Computed values

Formula, Space group, System, Method, Remark, Result
CNb, "Fm-3m, cubic", titanium interstitial migration, r²SCAN, not checked against measurements, "migration energy for three-dimensional diffusion 0.80 eV; solution energy at the highest saddle point, relative to bulk Ti 8.11 eV"
diffusion of the pair of substitutional Zn and a vacancy on Al sites in bulk L12 Al3Sc, -, -, RPBE, not checked against measurements, migration activation energy 0.93 eV
diffusion of the pair of substitutional Al and a vacancy on Si sites along the (114)[1-10] symmetric tilt grain boundary in C11b MoSi2, -, -, RPBE, not checked against measurements, "activation energy for migration along [1-10] 2.03 eV; activation energy for migration along [22-1] 3.22 eV; excess migration barrier over bulk for the easiest direction 1.48 eV; migration barrier in the easiest direction minus the bulk's, plus the segregation energy -0.82 eV"
diffusion of the substitutional Ag–Al-vacancy pair along the Σ3 (111)[1-10] STGB of CsCl-type IrAl, -, -, GGA-PBEsol, not checked against measurements, "activation energy for migration along [1-10] 1.86 eV; activation energy for migration along [11-2] 1.86 eV; excess migration barrier over bulk for the easiest direction -0.95 eV; migration barrier in the easiest direction minus the bulk's, plus the segregation energy 0.14 eV"
Ta4N3, I4/mmm, "Al migration by the interstitial mechanism, vacancy-ordered rock-salt structure", RPBE on r²SCAN geometries, not checked against measurements, "Em in the (001) plane 2.89 eV; upper limit on the migration energy for diffusion in all three dimensions 3.92 eV; solution energy at the highest saddle point, relative to bulk Al 8.54 eV"
Si2Zr, "Cmcm, orthorhombic", "vacancy-mediated palladium diffusion, on Zr's site, paired with a vacancy of Zr, axes c < a < b", PBEsol on r²SCAN geometries, not checked against measurements; activation energies built on it missed their lab check, "Em along [100] 3.64 eV; in-plane (010) migration barrier, upper bound 3.97 eV; highest transition-state energy among the impurity hops, referenced to the ground-state impurity–vacancy complex 3.64 eV"
diffusion of the pair of substitutional As and a vacancy on Si sites along the Σ3 (111)[1-10] symmetric tilt grain boundary in diamond-cubic Si, -, charge 0, HSE, not checked against measurements, "activation energy for migration along [1-10] 1.13 eV; activation energy for migration along [11-2] 1.13 eV; excess migration barrier over bulk for the easiest direction -0.05 eV; migration barrier in the easiest direction minus the bulk's, plus the segregation energy -0.07 eV"
IrO2, P42/mnm, Au migration by the interstitial mechanism, optB86b-vdW on r²SCAN geometries, not checked against measurements; a structure wasn't relaxed in its final electronic state, "Em along [001] 0.05 eV; migration energy for three-dimensional diffusion 1.97 eV; solution energy at the highest saddle point, relative to bulk Au 7.02 eV"
AlSc, "Pm-3m, cubic", "vacancy-mediated vanadium diffusion, on Sc's site, paired with a vacancy of Sc", r²SCAN, "not checked against measurements; the whole cell distorts, so it may depend on the cell's size; an upper bound; activation energies built on it missed their lab check", "migration energy for three-dimensional diffusion 1.54 eV; highest transition-state energy among the impurity hops, referenced to the ground-state impurity–vacancy complex 1.46 eV"
NNb, "P-6m2, hexagonal", "vacancy-mediated iron diffusion, on N's site, paired with a vacancy of N", optB86b-vdW on r²SCAN geometries, not checked against measurements; activation energies built on it missed their lab check, "Em in the (001) plane 3.25 eV; upper limit on the migration energy for diffusion in all three dimensions 5.32 eV; highest transition-state energy among the impurity hops, referenced to the ground-state impurity–vacancy complex 2.10 eV"
AlRh, "Pm-3m, cubic", "vacancy-mediated iron diffusion, on Rh's site, paired with a vacancy of Rh", r²SCAN, not checked against measurements; an upper bound; activation energies built on it missed their lab check, "migration energy for three-dimensional diffusion 3.44 eV; highest transition-state energy among the impurity hops, referenced to the ground-state impurity–vacancy complex 3.17 eV"
MoP, "P-6m2, hexagonal", palladium interstitial migration, RPBE on r²SCAN geometries, not checked against measurements, "Em along [001] 1.77 eV; migration energy for three-dimensional diffusion 1.77 eV; solution energy at the highest saddle point, relative to bulk Pd 6.70 eV"
CZr, "Fm-3m, cubic", "vacancy-mediated zinc diffusion, on Zr's site, paired with a vacancy of Zr", r²SCAN, not checked against measurements; a lower path may be missing; activation energies built on it missed their lab check, "migration energy for three-dimensional diffusion 4.26 eV; highest transition-state energy among the impurity hops, referenced to the ground-state impurity–vacancy complex 3.04 eV"
diffusion of the pair of substitutional Sb and a vacancy on Si sites in bulk C11b WSi2, -, -, GGA-PBEsol, not checked against measurements, migration activation energy 1.06 eV
Nb, Im-3m, Rh migration by the interstitial mechanism, RPBE on r²SCAN geometries, not checked against measurements; activation energies built on it missed their lab check, migration energy for three-dimensional diffusion 0.11 eV
diffusion of the N self-interstitial in bulk rock-salt TiN, -, -, GGA-PBEsol, not checked against measurements, migration activation energy 0.77 eV
CaF2, "Fm-3m, cubic", "potassium interstitial migration, path: the lowest for long-range travel, charge +1", r²SCAN, not checked against measurements, "migration barrier Em 2.25 eV; migration volume (positive if pressure raises the barrier) 7.1 Å3; lowest slope of migration energy vs. tensile biaxial strain in the (001) plane among hop orientations -73 meV/%; highest slope of migration energy vs. tensile biaxial strain in the (001) plane among hop orientations -46 meV/%; lowest (signed) strain coefficient of the migration energy among orientations, under uniaxial tension along [110] -78 meV/%; (∂Em/∂ε)_max over orientations, uniaxial stress along [110], tension positive 54 meV/%"
AlCTa2, "P6_3/mmc, hexagonal", "vacancy-mediated calcium diffusion, starting from Ca on Al's site and a vacancy of Al, whose lowest pair has Ca moved to Ta's site", RPBE on r²SCAN geometries, not checked against measurements; an upper bound; activation energies built on it missed their lab check, "Em in the (001) plane 0.85 eV; highest transition-state energy among the impurity hops, referenced to the ground-state impurity–vacancy complex 0.64 eV"
diffusion of the substitutional Cl–Ru-vacancy pair along the Σ3 (112)[1-10] STGB of CsCl-type RuAl, -, -, GGA-PBEsol, not checked against measurements; a path might leave an antisite behind, "activation energy for migration along [1-10] 2.98 eV; activation energy for migration along [11-1] 3.28 eV; excess migration barrier over bulk for the easiest direction 0.62 eV; migration barrier in the easiest direction minus the bulk's, plus the segregation energy -0.96 eV"
NTa, "P-62m, hexagonal", "vacancy-mediated scandium diffusion, on Ta's site, paired with a vacancy of Ta", PBEsol on r²SCAN geometries, not checked against measurements; activation energies built on it missed their lab check, "Em in the (001) plane 3.97 eV; upper limit on the migration energy for diffusion in all three dimensions 4.17 eV; highest transition-state energy among the impurity hops, referenced to the ground-state impurity–vacancy complex 2.59 eV"
diffusion of the pair of substitutional Cu and a vacancy on Ni sites along the Σ5 (310)[001] symmetric tilt grain boundary in CsCl-type NiAl, -, -, GGA-PBEsol, not checked against measurements; a lower path may exist, "activation energy for migration along [001] 1.36 eV; activation energy for migration along [1-30] 3.05 eV; excess migration barrier over bulk for the easiest direction -1.31 eV; migration barrier in the easiest direction minus the bulk's, plus the segregation energy -1.79 eV"
Ni3Si, "Pm-3m, cubic", aluminum interstitial migration, PBEsol on r²SCAN geometries, "not checked against measurements; a lower, disordered structure isn't counted", "Em in the (100) plane 1.07 eV; migration energy for three-dimensional diffusion 1.25 eV; solution energy at the highest saddle point, relative to bulk Al 4.11 eV"
diffusion of the interstitial C along the coincidence interface of B20 CoSi(001) with Ti-terminated TiN(111), -, "matched at 6:15 surface cells, rotated by 0°, TiN strained by 1.5% and -2.4%", r²SCAN, this method missed its lab check; an idealized interface; the host has moments that may be an artifact; not relaxed in its magnetic state; r2SCAN probably overstates its magnetism; the interface was relaxed in a higher electronic state, "activation energy for migration along [100] 1.78 eV; activation energy for migration along [010] 1.78 eV; excess migration barrier over bulk for the easiest direction 1.17 eV; migration barrier in the easiest direction minus the bulk's, plus the segregation energy -2.88 eV"
Pd2Si, "P-62m, hexagonal", "vacancy-mediated potassium diffusion, on Pd's site, paired with a vacancy of Pd", PBEsol on r²SCAN geometries, not checked against measurements; activation energies built on it missed their lab check, "Em in the (001) plane 1.42 eV; upper limit on the migration energy for diffusion in all three dimensions 4.19 eV; highest transition-state energy among the impurity hops, referenced to the ground-state impurity–vacancy complex 1.29 eV"
IrSi, "Pnma, orthorhombic", "germanium interstitial migration, axes b < a < c", RPBE on r²SCAN geometries, "not checked against measurements; a lower, disordered structure isn't counted", "Em along [010] 0.98 eV; Em in the (100) plane 1.45 eV; migration energy for three-dimensional diffusion 1.55 eV; solution energy at the highest saddle point, relative to bulk Ge 3.31 eV; ΔE (true interstitial − most stable form, on a host atom's site) 0.60 eV; interstitial migration energy Em along a path that never takes a substitutional site 1.10 eV"
B2Hf, "P6/mmm, hexagonal", "vacancy-mediated silicon diffusion, on Hf's site, paired with a vacancy of Hf", r²SCAN, not checked against measurements; activation energies built on it missed their lab check, "Em in the (001) plane 4.86 eV; upper limit on the migration energy for diffusion in all three dimensions 8.58 eV; highest transition-state energy among the impurity hops, referenced to the ground-state impurity–vacancy complex 4.86 eV"
TiSi, Pnma, "Ta migration by the vacancy mechanism, on Ti's site, paired with a vacancy of Ti, axes b < c < a", RPBE on r²SCAN geometries, not checked against measurements; activation energies built on it missed their lab check, "Em along [010] 3.79 eV; upper limit on the migration energy for diffusion in all three dimensions 4.19 eV; highest transition-state energy among the impurity hops, referenced to the ground-state impurity–vacancy complex 3.79 eV"
B2Nb, "P6/mmm, hexagonal", "vacancy-mediated germanium diffusion, on Nb's site, paired with a vacancy of Nb", r²SCAN, not checked against measurements; the ideal crystal is unstable in this method; an upper bound; activation energies built on it missed their lab check, "Em in the (001) plane 4.26 eV; upper limit on the migration energy for diffusion in all three dimensions 7.10 eV; highest transition-state energy among the impurity hops, referenced to the ground-state impurity–vacancy complex 0.41 eV"
Ag, Fm-3m, "Cd migration by the vacancy mechanism, on Ag's site, paired with a vacancy of Ag", PBEsol on r²SCAN geometries, not checked against measurements, "migration energy for three-dimensional diffusion 0.71 eV; highest transition-state energy among the impurity hops, referenced to the ground-state impurity–vacancy complex 0.54 eV; solute–vacancy binding enthalpy at 0 K (positive when the pair is bound) 0.01 eV"
cubic Sc2O3, Ia-3, "P migration by the interstitial mechanism, path: the lowest for long-range travel, charge -1", r²SCAN, not checked against measurements, migration barrier Em 1.21 eV
diffusion of the interstitial N in bulk NiSi2, -, -, GGA-PBEsol, the same calculation in r2SCAN missed its lab check, migration activation energy 0.35 eV
AlMo3, "Pm-3n, cubic", "vacancy-mediated cobalt diffusion, on Mo's site, paired with a vacancy of Mo", optB86b-vdW on r²SCAN geometries, not checked against measurements; an upper bound; activation energies built on it missed their lab check, "Em along [001] 2.84 eV; upper limit on the migration energy for diffusion in all three dimensions 2.95 eV; highest transition-state energy among the impurity hops, referenced to the ground-state impurity–vacancy complex 2.17 eV"